First-principles data

formula & case & theory & remark & min. Ta–N dist. [Å] & mean per-bond change in bond vector at large distances from the dopants [Å] \\
\hline
vacuum-separated ZrO$_2$ (001) slab containing 6 cation planes and constructed from the non-centrosymmetric orthorhombic structure (space group Pca2_1) & polar axis c, 1×2 cell, with 2 × (OH⁻ added on the positive face and H⁺ added on the negative face), doped with 1 Ta for Zr and 1 N for O per 53 Å² cell, dopants in the outermost cation layer at the polarization's negative face & r2SCAN+rVV10 & not checked against measurements & 3.93 & 0.00 \\